{"compound": "HfSiO4 (hafnium silicate)", "space_group": "I41/amd, #141", "system": "Si(Hf)–P(Si) pair, charge 0, spin 1/2, about C1 symmetry, nucleus: O with 1 Si at 1.62 Å and 1 Hf at 2.18 Å, 2.3 Å from the atom with the most spin", "method": "r²SCAN on HSE06 geometries", "quadrupole coupling eQVzz/h of ¹⁷O [MHz]": 3.19, "net spin on the atom (in its Voronoi cell) [electrons]": 0.071}
{"compound": "α-Al2O3(0001) after chlorination, with 5.1 terminal Cl/nm² and 5.1 bridging OH/nm²", "system": "reaction O-H* + WF6 → O-WF5* + HF (first ligand exchange), 1.37 nm² cell", "method": "r²SCAN+rVV10", "highest occupied level of the slab (before the step, relative to vacuum) [eV]": -8.76, "lowest unoccupied level of the slab (before the step, relative to vacuum) [eV]": -2.81}
{"compound": "gaseous Hf(GeH3)Cl3", "system": "name: trichloro(germyl)hafnium", "method": "binary-encounter-Bethe (BEB) theory on G0W0 levels//ωB97X-D3(BJ)", "remark": "not checked against measurements", "electron-impact ionization rate coefficient (Maxwellian electrons, kT = 2 eV) [m³/s]": 4.4e-16, "electron-impact ionization rate coefficient (Maxwellian electrons, kT = 3 eV) [m³/s]": 4e-15, "electron-impact ionization rate coefficient (Maxwellian electrons, kT = 5 eV) [m³/s]": 2.8e-14, "electron-impact ionization rate coefficient (Maxwellian electrons, kT = 10 eV) [m³/s]": 1.4e-13}
{"compound": "bare W(110) surface", "system": "gain peak (mostly the wag of CH2 bonded to C and S) in the infrared difference spectrum (after less before, reacting groups only, field normal to the surface, 20 cm-1 line width) of the step EtSH → SEt* + H* (EtSH dissociates at a bond to H), 1.1 nm² cell", "method": "r²SCAN+rVV10", "remark": "such values missed their lab check in r2SCAN+rVV10; the product may have lower forms", "harmonic wavenumber [cm-1]": 1238}
{"compound": "Bi at the Σ13 (431)[-111] STGB in bcc Mo", "system": "one solute atom per 1.01 nm²", "method": "r²SCAN", "remark": "not checked against measurements", "free-surface segregation energy from a substitutional site in bulk Mo (negative if bound) (solute at its most stable site on either fracture surface) [eV]": -4.67}
{"compound": "non-crystalline In-Zn oxide of metal composition In:Zn = 1:2", "system": "O atom (bonded to 1 In and 4 Zn; 3.49 Å from the defect) at interstitial H (charge +1; as a hydroxyl; nearest metals Zn at 2.3 Å, Zn at 2.4 Å, Zn at 2.6 Å, Zn at 2.6 Å and Zn at 2.6 Å)", "method": "HSE06 on r²SCAN geometries", "remark": "such values missed their lab check; a learned potential made the glass", "quadrupole coupling C_Q of ¹⁷O [MHz]": -1.50}
{"compound": "Se-site-doped 2H-WSe2 (P63/mmc) with an atomic ratio C/(Se + C) of 2.08% (6.7×10²⁰ cm⁻³)", "system": "bulk layered crystal, periodic array of neutral dopants, at the undoped r2SCAN+rVV10 lattice, no spin-orbit coupling", "method": "r²SCAN on r²SCAN+rVV10 geometries", "remark": "not checked against measurements", "calculated band gap of the undoped host [eV]": 1.136, "calculated gap between the doped cell's filled and empty bands (at the sampled k-points) [eV]": 0.757}
{"compound": "the aqueous equilibrium [Fe(C10H13N2O8)(H2O)] ⇌ [Fe(C10H12N2O8)(H2O)]⁻ + H⁺", "system": "ligand, in any protonation state: ethylenediaminetetraacetate", "method": "PBE0-D3(BJ)/SMD//B3LYP-D4 with 12 explicit outer waters", "remark": "the same calculation in ωB97M-V/SMD missed its lab check; the method's mean absolute error on like measurements is 2.2 log units", "pKa at 25 °C": 0.0}
{"compound": "fluorinated (110) surface of rutile TiO2 carrying 5.2 F/nm² in terminal positions and 5.2 F/nm² in bridging positions", "system": "etch step *TiF + *O + HF(g) + H2O(g) → *TiF-F + *O-H + H2O(g) (HF splitting its H-F bond over TiF and O, with H2O as the proton's relay), 1.15 nm² cell", "method": "ωB97M-V//r²SCAN+rVV10", "remark": "not checked against measurements; a better way to the gas may need less; sensitive to the slab's thickness; the product is barely a minimum; the surface is metastable, as it has a lower form", "desorption energy of the gaseous product [eV]": 0.58}
{"compound": "H-adsorbed Nb(110) (θ = 4.3 H/nm², initially adsorbate-free surface)", "system": "removal of one surface atom as Nb(g), 0.92 nm² cell", "method": "RPBE//r²SCAN+rVV10", "remark": "not checked against measurements; an upper bound", "removal energy (at the easiest site found, with any ligands taken from the surface) [eV]": 7.59}
{"compound": "amorphous In-Ga-Zn oxide (In:Ga:Zn = 5:1:6)", "system": "O atom (neighbours Ga at 1.86 Å (which has 4 O), In at 2.13 Å (4 O), In at 2.19 Å (5 O); 1.49 Å from the defect) at an O vacancy (charge +2; the missing O was bonded to 2 In and 1 Ga; nearest metals Ga at 1.8 Å, In at 2.4 Å, In at 2.6 Å, Zn at 3.2 Å and In at 3.5 Å)", "method": "HSE06 on r²SCAN geometries", "remark": "such values missed their lab check; a learned potential made the glass", "quadrupole coupling C_Q of ¹⁷O [MHz]": 6.14, "field-gradient asymmetry η": 0.28}
{"compound": "pristine Ir(111)", "system": "ordered monolayer of the phosphonic acid C18H39O3P (R-PO(OH)2 → RPO3H* + ½ H2, R = octadecyl), 5.24 molecules per nm², 1 per cell", "method": "rev-vdW-DF2", "remark": "this kind of calculation missed its lab check; such changes were mostly too negative", "change in work function on coating [eV]": -2.73}
{"compound": "zinc blende gallium arsenide", "system": "Ag(Ga) center, in its lowest form at each charge", "method": "HSE", "transition level above the valence band top at a hydrostatic volume change of -1.5% (0/-1) [eV]": 0.274, "transition level above the valence band top at a hydrostatic volume change of +1.5% (0/-1) [eV]": 0.270, "transition level above the valence band top at -2% biaxial strain in the (001) plane in the most favourable orientation (0/-1) [eV]": 0.264, "transition level above the valence band top at +2% biaxial strain in the (001) plane in the most favourable orientation (0/-1) [eV]": 0.097, "transition level above the valence band top at -1% strain under uniaxial stress along [110] in the most favourable orientation (0/-1) [eV]": 0.192}
{"compound": "BN (boron nitride)", "space_group": "F-43m, #216", "system": "vanadium substitutional on boron, charge 0, spin 1, about Td symmetry, nucleus: N with 3 B at 1.52 Å and 1 V at 1.83 Å, 1.83 Å from the atom with the most spin, mean of 4 alike", "method": "HSE", "principal ¹⁴N hyperfine value (smallest in size) [MHz]": -3.32, "principal ¹⁴N hyperfine value (middle in size) [MHz]": -3.32, "principal ¹⁴N hyperfine value (largest in size) [MHz]": -4.25, "core-polarization part of the isotropic ¹⁴N hyperfine coupling [MHz]": 0.55}
{"compound": "anatase TiO2 (I41/amd) with a 3.12% Cl fraction on the O sublattice (1.8×10²¹ cm⁻³)", "system": "periodic array of neutral dopants, at the undoped r2SCAN lattice, site symmetry m, no spin-orbit coupling", "method": "r²SCAN", "remark": "the same calculation in HSE06 missed its lab check", "optical effective mass (undoped host with as many electrons in rigid bands) [m_e]": 1.11, "unscreened plasma energy (undoped host with as many electrons in rigid bands) [eV]": 1.51}
{"compound": "monoclinic zirconia", "system": "F(i)–Sr(Zr) pair, charge -3, atom: O with 3 Zr at 1.99 to 2.82 Å, 1 O at 2.41 Å, 1 Sr at 2.43 Å and 1 F at 2.44 Å, 2.4 Å from the defect", "method": "HSE06 ΔSCF on r²SCAN geometries", "remark": "such values missed their lab check", "core-level O 1s binding-energy shift (relative to the same site in the perfect crystal) [eV]": -1.31, "core-level O 1s binding-energy shift (relative to the mean over O's sites in the perfect crystal) [eV]": -1.56}
{"compound": "a-ZrO2/a-Al2O3 stack", "system": "O atom (bonded to 3 Zr at 2.11 to 2.23 Å; 4.4 Å from the defect's centre; 3.6 Å into the amorphous ZrO2 from the other interface) at an O vacancy (charge 0; 4.1 Å into the amorphous ZrO2 from the interface) in a stack", "method": "HSE06 ΔSCF", "remark": "atoms' shifts narrowly missed their lab check; one small model of the interface; includes a wider rearrangement of the stack", "core-level O 1s binding-energy shift (relative to the same atom without the defect) [eV]": 0.10}
{"compound": "Ta4N5", "space_group": "I4/m, #87", "system": "solute La atoms, rich limits set by the pure elements or spontaneous vacancies, ignoring other compounds", "method": "PBEsol on r²SCAN geometries", "remark": "not checked against measurements; this route is in doubt", "equilibrium activation energy of diffusion as an interstitial, from its most stable site (Ta-rich) [eV]": 5.37, "equilibrium activation energy of diffusion as an interstitial, from its most stable site (N-rich) [eV]": 7.94}
{"compound": "TiN", "space_group": "Fm-3m", "system": "adsorbed atomic Cu on the (100) surface, unreconstructed, with the step along [010], on the vicinal (501) surface with terraces 10.5 Å wide, one Cu per 8.4 Å of step, with Cu at the step, bonded to 1 N of the terrace, 1 Ti of the step's edge and 1 Ti of the terrace", "method": "GGA-PBEsol", "remark": "not checked against measurements; on a coarse k-mesh; may be a saddle", "energy above its best site at the step [eV]": 1.43}
{"compound": "bixbyite In2O3", "space_group": "Ia-3", "system": "Se on O's site, net spin 0 μB at charge +4 and 1 μB at charge +3", "method": "r²SCAN", "remark": "it has rearranged away from the named sites; one charge is never the lowest (negative U); this method missed its lab check", "transition level above valence band (+4/+3) [eV]": 1.09, "transition level below conduction band (+4/+3) [eV]": 0.58}
{"compound": "cubic ZnS (F-43m) with Ga on 1.56% of the Zn sites (4.0×10²⁰ cm⁻³)", "system": "periodic array of neutral dopants, at the undoped r2SCAN lattice, no spin-orbit coupling", "method": "LAK on r²SCAN geometries", "remark": "not checked against measurements", "mean energy of the minority-spin Ga s level in the conduction band (above the valence band edge) [eV]": 3.50, "bottom of the minority-spin Ga s level in the conduction band (above the valence band edge) [eV]": 3.40, "top of the minority-spin Ga s level in the conduction band (above the valence band edge) [eV]": 3.56, "filling of the minority-spin Ga s level in the conduction band [%]": 0.0, "share on Ga of the minority-spin Ga s level in the conduction band [%]": 37}
{"compound": "layered hexagonal (held flat) AlN with Be on 4.17% of the cation sites and Ti on 4.17% of the cation sites", "system": "stress-free, one quasi-random Al44Be2Ti2N48 cell", "method": "GGA-PBEsol", "remark": "not checked against measurements", "energy relative to the wurtzite phase [meV per formula unit]": 160.1}
{"compound": "fluorinated wurtzite-phase ZnO(10-10) carrying 11.9 F/nm²", "system": "surface Zn atom (bonded to 2 F and O, and to Cl of the adsorbate; 1.4 Å below the adsorbate-free surface's top heavy atom) beside intact adsorbed HfCl4, coverage 0.75 per nm²", "method": "r²SCAN on r²SCAN+rVV10 geometries", "remark": "the surface is metastable, as it has a lower form; at best metastable, as a reacted form is lower; a bond of the surface opens", "Bader charge of Zn (ground state) [e]": 1.39, "Bader charge of Zn (with the core hole, counting its charge) [e]": 1.97}
{"compound": "reaction Sc(N(CH3)2)3* → Sc(N(CH3)2)2* + N(CH3)2* on Al/Sc-terminated Al3Sc(111) precovered with 6.9 CH3 per nm²", "system": "2.03 nm² cell", "method": "optB88-vdW//rev-vdW-DF2", "remark": "the same calculation in rev-vdW-DF2 missed its lab check on clean surfaces' barriers; getting through the layer probably has a higher barrier", "activation barrier from the adsorbed reactant [eV]": 0.94, "energy of the transition state relative to the gas-phase reactant [eV]": -0.55}
{"compound": "amorphous In-Ga oxide (In:Ga = 1:2)", "system": "In atom (bonded to 5 O at 2.09 to 2.21 Å), defect-free, quenched sample 5", "method": "r²SCAN with semicore states", "remark": "such values missed their lab check, which had only other elements; a learned potential made the glass", "quadrupole coupling C_Q of ¹¹⁵In [MHz]": 357}
{"compound": "bare Cu(111)", "system": "surface Cu atom (bonded to 9 Cu, and to N of the adsorbate; 0.2 Å above the adsorbate-free surface's top heavy atom) beside the adsorbed product of the step NMe2* → MeN=CH2* + H* (earlier: NMe2 is adsorbed alone), coverage 1.14 per nm²", "method": "PBEsol ΔSCF on r²SCAN+rVV10 geometries", "remark": "its lab check passed, but had no case like this; the product may have lower forms", "core-level Cu 2p3/2 binding energy (from the Fermi level, calibrated to one measured line) [eV]": 932.56, "core-level Cu 2p3/2 binding-energy shift (relative to the substrate's own line) [eV]": -0.25}
{"compound": "decomposition of adsorbed SiBrI3 to adsorbed SiI3 and adsorbed Br on silicon-terminated HfSi(210) (indexed with b < c < a)", "method": "r²SCAN+rVV10//rev-vdW-DF2", "remark": "the same calculation in rev-vdW-DF2 missed its lab check; it probably has a faster way to split; a reactant or product has no intact minimum", "energy of the transition state relative to the gas-phase reactant [eV]": -3.08}
{"compound": "initially bare monoclinic HfO2(-111), after adding 5.3 HF per nm²", "system": "one impact of a neutral 25 eV Ar atom, incident along the normal, on a line that passes 1.68 Å from H 0.8 Å below the top and 1.51 Å from O 1.7 Å below the top, slab at 0 K, depths below the host's highest atom, negative above it", "method": "r²SCAN molecular dynamics", "remark": "one trajectory, not a mean", "depth of the projectile (at 40.2 fs) [Å]": 0.77, "depth of the projectile (at 49.2 fs) [Å]": 0.21, "depth of the projectile (at 58.2 fs) [Å]": -0.36, "depth of the projectile (at 67.2 fs) [Å]": -0.95, "depth of the projectile (at 85.2 fs) [Å]": -2.13, "depth of the projectile (at 94.2 fs) [Å]": -2.72}
{"compound": "an O vacancy with added NH near the interface of orthorhombic Hf0.5Zr0.5O2(100) on amorphous SiO2", "system": "0.3 Å into the orthorhombic Hf0.5Zr0.5O2 from interface 1", "method": "HSE", "remark": "one site in one model; the passivant doesn't stay bonded at the defect; its depth differs with its charge", "net spin moment (charge state +3) [μB]": 1, "largest Hirshfeld spin of one atom, on N (charge state +3) [μB]": 0.56}
{"compound": "Ga7AlAs8", "space_group": "F-43m", "system": "vanadium (V, which isn't a vacancy) on Al's site, an ordered alloy", "method": "DD-RSH-CAM", "remark": "spin-orbit coupling matters here, and is left out; less sure for a partly filled d or f shell; this method missed its lab check", "transition level above valence band (0/-1) [eV]": 1.23, "transition level below conduction band (0/-1) [eV]": 0.48}
{"compound": "InN (P63mc) with Si on 1.39% of the In sites (4.5×10²⁰ cm⁻³)", "system": "periodic array of neutral dopants, at the undoped r2SCAN lattice, no spin-orbit coupling", "method": "LAK on r²SCAN geometries", "remark": "the same calculation in HSE06 missed its lab check", "Fermi level above the valence band edge [eV]": 1.509, "rise of the absorption edge [eV]": 1.266, "optical effective mass of the electrons [m_e]": 0.327, "unscreened plasma energy [eV]": 1.37}
{"compound": "CuAu-I ordered In0.5Ga0.5As", "space_group": "P-4m2, #115", "system": "Ir(Ga) center, an ordered alloy, in its lowest form at each charge", "method": "HSE", "remark": "the spin is unsure; not checked against measurements", "change in formation energy at a hydrostatic volume change of -1.5% (charge 0) [meV]": -22, "change in formation energy at a hydrostatic volume change of +1.5% (charge 0) [meV]": 22, "change in formation energy at -2% biaxial strain in the (001) plane (charge 0) [meV]": 99, "change in formation energy at +2% biaxial strain in the (001) plane (charge 0) [meV]": -87, "change in formation energy at -1% strain under uniaxial stress along [100] of the tetragonal cell in the most favourable orientation (charge 0) [meV]": 24, "change in formation energy at +1% strain under uniaxial stress along [100] of the tetragonal cell in the most favourable orientation (charge 0) [meV]": -22}